compound & space group & system & functional & remark & surface energy [J/m2] \\
\hline
(100)-oriented SrScHfPt2 surface & I-4m2, #119 & 4.5 Å slab & MACE-MPA-0 (machine-learned potential) & - & 1.01 \\
Mg3Zr4 & P63/m & (0001) surface, 9.9 Å film & DFT-r2SCAN & - & 1.31 \\
BaTlSb & P63mc & (10-10) surface, 12.6 Å film & DFT-PBEsol & - & 0.68 \\
(010)-oriented CuInS2 surface & Pna2_1, #33 & 7.7 Å slab & DFT-r2SCAN & - & 0.50 \\
(110)-oriented La5RuSe4 surface & I4/m, #87 & 13.4 Å slab & DFT-r2SCAN & - & 0.63 \\
(101)-oriented Au2Zn2In surface & I4/mmm, #139 & 10.7 Å slab & optB88-vdW & doubtful: it includes the strain energy of another functional's geometry & 0.92 \\
(10-11)-oriented Pt2CuIn4 surface & R-3m, #166 & 11.0 Å slab & DFT-HSE06 & doubtful: it includes the strain energy of another functional's geometry & 0.77 \\
(010)-oriented Ti4CoAl3 surface & Cm, #8 & 7.5 Å slab & r²SCAN+rVV10 & doubtful: it includes the strain energy of another functional's geometry & 2.12 \\
(010)-oriented Zr2NiS4 surface & Cm, #8 & 9.1 Å slab & DFT-HSE06 & - & 0.90 \\
(010)-oriented V5Cu surface & Cmmm, #65 & 18.0 Å slab & r²SCAN+rVV10 & - & 3.41 \\
(110)-oriented LiCu2Si surface & Fm-3m, #225 & 8.0 Å slab & rMS-RPBEl & doubtful: it includes the strain energy of another functional's geometry & 1.01 \\
(100)-oriented Cu3Al5 surface & C2/m, #12 & 13.9 Å slab & PET-OMat-S (machine-learned potential) & - & 1.06 \\
(100)-oriented Y2HfGa2 surface & P4/mbm, #127 & 14.5 Å slab & r²SCAN+SOC & doubtful: it includes the strain energy of another functional's geometry & 1.75 \\
(10-11)-oriented quartz-type GeO2 surface & - & 13.8 Å slab & AM05 & doubtful: it includes the strain energy of another functional's geometry & 1.23 \\
(11-20)-oriented HfZr2TiN4 surface & P-6m2, #187 & 6.2 Å slab & DFT-PBEsol & - & 2.71 \\
(110)-oriented CaPd2Sb surface & Pnma, #62 & 7.8 Å slab & DFT-HSE06 & doubtful: it includes the strain energy of another functional's geometry & 0.96 \\
(110)-oriented Ba2SrCa surface & P4mm, #99 & 13.5 Å slab & DFT-HSE06 & doubtful: it includes the strain energy of another functional's geometry & 0.36 \\
RuRh3 & P63/mmc & (0001) surface, 8.6 Å film & PET-OMat-S (machine-learned potential) & - & 2.15 \\
Ti6ZnTe2 & P-62m & (10-10) surface, 18.3 Å film & PET-MAD-S 1.6 (machine-learned potential) & - & 1.38 \\
Pt4Ag & R-3m & (10-11) surface, 9.5 Å film & BEEF-vdW & doubtful: it includes the strain energy of another functional's geometry & 1.59 \\
(100)-oriented Ga3AlBAs5 surface & Imm2, #44 & 5.8 Å slab & DFT-PBEsol & - & 0.77 \\
(100)-oriented La5P4Sb surface & C2/m, #12 & 18.6 Å slab & DFT-PBEsol & - & 1.44 \\
(001)-oriented LaPd4Sn2 surface & P4_2/mnm, #136 & 6.3 Å slab & rev-vdW-DF2 & doubtful: it includes the strain energy of another functional's geometry & 1.32 \\
(11-20)-oriented Pt7Ni2 surface & P-31m, #162 & 9.4 Å slab & DFT-r2SCAN & - & 2.01 \\
Ni8Sn2Sb & Immm & (001) surface, 10.9 Å film & N12 & doubtful: it includes the strain energy of another functional's geometry & 1.92 \\
Mn3Si & Pmmn & (100) surface, 6.1 Å film & PET-OMat-S (machine-learned potential) & - & 1.84 \\
(10-11)-oriented Co4Cu surface & R-3m, #166 & 8.5 Å slab & MEAM (force field) & - & 2.03 \\
(110)-oriented Fr2NaFeCl6 surface & Fm-3m, #225 & 11.0 Å slab & optPBE-vdW & doubtful: it includes the strain energy of another functional's geometry & 0.33 \\
Ag2ClBr & Fmm2 & (010) surface, 11.8 Å film & PET-MAD-S 1.6 (machine-learned potential) & - & 0.08 \\
(110)-oriented TmHg surface & Pm-3m, #221 & 10.4 Å slab & SevenNet-0 (machine-learned potential) & - & 0.65 \\
(110)-oriented HgZnO2 surface & I-42d, #122 & 3.5 Å slab & DFT-PBEsol & - & 0.48 \\
Ti3InN & C2/m & (010) surface, 8.3 Å film & MACE-MPA-0 (machine-learned potential) & - & 1.53 \\